Computed values

PBE+D3(BJ) run on Sn3SSe5 in P3m1, +2% biaxial strain in the (0001) plane finished: lattice constant a = 3.889 Å, lattice constant c = 17.49 Å, density = 5.678 g/cm³, mean distance to the nearest neighbour = 2.723 Å, shortest distance from Se to its first shell of neighbours = 2.738 Å, longest distance from Se to its first shell of neighbours = 2.746 Å
GGA-PBEsol run on orthorhombic NbW5 in Cmmm, no. 65 (remark: without LO-TO splitting) finished: highest zone-center phonon = 230 cm⁻¹
PBE+D3(BJ) run on tetragonal ZnSn5O6 in P4mm, no. 99 finished: volume = 17.3 Å³ per atom
GGA-PBEsol run on NiIn2 in P-3m1 finished: density = 8.519 g/cm³, mean distance to the nearest neighbour = 2.618 Å, lattice constant a = 3.196 Å, lattice constant c = 6.355 Å, mean distance from the In site to its 3 nearest neighbours = 2.618 Å
MACE-MPA-0+D3(BJ) (machine-learned potential) run on PtO2 (platinic oxide), 2D slab finished: lowest optical phonon at the zone centre (negative if imaginary) = 470.8 cm⁻¹
GGA-PBEsol run on monoclinic Ga2AlAs3 in Cm, no. 8 finished: volume = 22.8 Å³ per atom
r²SCAN run on monoclinic PbLa2HfO6 in P21/c, no. 14 finished: electron effective mass = 0.83 electron masses
PET-OMat-S (machine-learned potential) run on rhombohedral Ti4AlCN4 in R3m, no. 160 (remark: without LO-TO splitting) finished: highest zone-center phonon = 745 cm⁻¹
CHGNet 0.3.0+D3(BJ) (machine-learned potential) run on 24R-ZnS in R3m, +2% uniaxial strain along [0001], other dimensions held finished: energy relative to the unstrained cell = 3.214 meV/atom, uniaxial stress, positive in tension = 2.430 GPa
GGA-PBE run on InAu2BiSb2 in R3m finished: density of states within about 0.2 eV of the Fermi level = 0.448 states/eV per atom
LDA (VWN) run on B2 TiNi in Pm-3m finished: density of states within about 0.2 eV of the Fermi level = 1.429 states/eV per atom, mean Fermi velocity = 3.337 10⁵ m/s
CHGNet 0.3.0 (machine-learned potential) run on monoclinic Na2NiTiO4 in P2/m, no. 10 finished: volume = 10.8 Å³ per atom
GGA-PBEsol run on VW in Cmmm, +2% biaxial strain in the (001) plane finished: longest distance from W to its first shell of neighbours = 2.738 Å, strain normal to the (001) plane = -1.950 %
MACE-MPA-0 (machine-learned potential) run on monoclinic GeC (germanium carbide) in Cm, no. 8 finished: formation energy = 0.67 eV per atom
GGA-PBEsol run on ilmenite-type cadmium metastannate, under biaxial strain of -1.5% in the (0001) plane finished: calculated band gap = 1.17 eV; vs measured: unstrained CdSnO3 (ilmenite, R-3): band gap 3.07 eV
r2SCAN+rVV10 run on trigonal MgGe2SnO5 in P3m1, no. 156 finished: calculated band gap = 0.36 eV